Calculated properties

NbSi4C5 in I-4m2, No. 119
functional: GFN1-xTB (tight binding)
lowest optical phonon frequency at Γ (imaginary shown as negative): 120.0 1/cm

TaW in Cmmm, No. 65, -1.2% isotropic strain within the (100) plane
functional: EAM (force field)
lowest optical phonon frequency at Γ (imaginary shown as negative): 103.2 1/cm

CdPbP2 in P-4m2, No. 115, under 2 GPa
functional: MACE-MPA-0 (machine-learned potential)
lowest optical phonon frequency at Γ (imaginary shown as negative): 42.48 1/cm

CuAu-ordered In0.5Ga0.5Sb in P-4m2, No. 115
functional: PET-OMAD-S+D3(BJ) (machine-learned potential)
lowest optical phonon frequency at Γ (imaginary shown as negative): 39.93 1/cm

ZrRuN2 in R-3m, +3.6% shear strain between [0001] and [1-100]
functional: BLYP
lowest optical phonon frequency at Γ (imaginary shown as negative): -43.07 1/cm

ScAlO3 in R3c, No. 161
functional: MACE-MPA-0 (machine-learned potential)
lowest optical phonon frequency at Γ (imaginary shown as negative): 224.9 1/cm

PdRu3Ge2Si2 in Pm, No. 6
functional: SevenNet-l3i5 (machine-learned potential)
lowest optical phonon frequency at Γ (imaginary shown as negative): 78.31 1/cm

Sn3Si2GeO12 in P2, at 2.5 GPa
functional: PBE
lowest optical phonon frequency at Γ (imaginary shown as negative): 58.54 1/cm

WO3 in Pm-3m, -1.2% uniaxial strain along [111]
functional: r²SCAN
lowest optical phonon frequency at Γ (imaginary shown as negative): -276.6 1/cm

CsKPb2I6 in P4/mmm, No. 123
functional: MACE-MPA-0 (machine-learned potential)
lowest optical phonon frequency at Γ (imaginary shown as negative): -43.58 1/cm

LiGaF4 in R-3m
functional: SevenNet-0 (machine-learned potential)
lowest optical phonon frequency at Γ (imaginary shown as negative): -55.28 1/cm

Fe6CoNi in P4/mmm, No. 123
functional: MACE-MPA-0 (machine-learned potential)
lowest optical phonon frequency at Γ (imaginary shown as negative): 144.4 1/cm

AlNbO4 in P2_1, No. 4
functional: SevenNet-0 (machine-learned potential)
lowest optical phonon frequency at Γ (imaginary shown as negative): 88.66 1/cm

α-NiS in P63/mmc, +1.2% biaxial strain in the (0001) plane
functional: LDA
lowest optical phonon frequency at Γ (imaginary shown as negative): 68.96 1/cm

HfO2 in P42/nmc, +2% biaxial strain in the (001) plane
functional: r²SCAN
lowest optical phonon frequency at Γ (imaginary shown as negative): -52.05 1/cm

Fe2CoPd in P4/mmm, No. 123
functional: SevenNet-l3i5 (machine-learned potential)
remark: doubtful: it relaxed to a cell whose proportions differ from the given one's by over 8%
lowest optical phonon frequency at Γ (imaginary shown as negative): -182.6 1/cm

rhombohedral graphite (C), +2% isotropic strain within the (0001) plane
functional: LDA
lowest optical phonon frequency at Γ (imaginary shown as negative): 881.4 1/cm

Mg2Bi in Fm-3m, No. 225
functional: MACE-MPA-0 (machine-learned potential)
lowest optical phonon frequency at Γ (imaginary shown as negative): 88.25 1/cm

YScH6O6 in P-6, No. 174
functional: PBEsol
lowest optical phonon frequency at Γ (imaginary shown as negative): -134.9 1/cm
⟨ε∞⟩: 3.672
direction-averaged n(0): 1.916
birefringence n∥ − n⊥ relative to the optic axis: 0.108

MgZnCo4O8 in F-43m, No. 216
functional: SevenNet-0+D3(BJ) (machine-learned potential)
lowest optical phonon frequency at Γ (imaginary shown as negative): 147.3 1/cm

CuFeV4O12 in P-1, No. 2
functional: CHGNet 0.3.0 (machine-learned potential)
lowest optical phonon frequency at Γ (imaginary shown as negative): -44.07 1/cm

Cd2SSe in P63mc
functional: PBEsol
lowest optical phonon frequency at Γ (imaginary shown as negative): 27.66 1/cm

Ti2Mo3Co3 in Amm2
functional: PET-OMat-S (machine-learned potential)
lowest optical phonon frequency at Γ (imaginary shown as negative): -115.0 1/cm

GaAlAsSb in P3m1, No. 156, -2% isotropic strain within the (0001) plane
functional: PBEsol
lowest optical phonon frequency at Γ (imaginary shown as negative): 47.29 1/cm

PbSrZr2O6 in Cmmm, No. 65
functional: PBEsol
lowest optical phonon frequency at Γ (imaginary shown as negative): -86.20 1/cm

B4 ZnO, +1.5% axial strain in the [11-20] direction
functional: PBEsol
lowest optical phonon frequency at Γ (imaginary shown as negative): 88.31 1/cm

CaMgTe2 in P3m1, No. 156, +1.2% isotropic strain within the (0001) plane
functional: PBEsol
lowest optical phonon frequency at Γ (imaginary shown as negative): 29.80 1/cm
⟨ε∞⟩: 5.006
direction-averaged n(0): 2.237
birefringence n∥ − n⊥ relative to the optic axis: -0.002

Ti2W3CN4 in P3m1, No. 156
functional: PET-MAD-S 1.6 (machine-learned potential)
lowest optical phonon frequency at Γ (imaginary shown as negative): 76.26 1/cm

ordered AlP0.5As0.5 in R3m, No. 160
functional: PBEsol
lowest optical phonon frequency at Γ (imaginary shown as negative): 85.18 1/cm
⟨ε∞⟩: 8.898
direction-averaged n(0): 2.983
birefringence n∥ − n⊥ relative to the optic axis: 0.000

ordered Sn0.25Si0.75O2 in C2, No. 5
functional: CHGNet 0.3.0+D3(BJ) (machine-learned potential)
lowest optical phonon frequency at Γ (imaginary shown as negative): 71.32 1/cm

ScAlIn2N4 in P2/m, +2% biaxial strain in the (001) plane
functional: PBE
lowest optical phonon frequency at Γ (imaginary shown as negative): 67.63 1/cm

fluorite-type CoSi2, +0.5% axial strain in the [111] direction
functional: PBEsol
lowest optical phonon frequency at Γ (imaginary shown as negative): 338.0 1/cm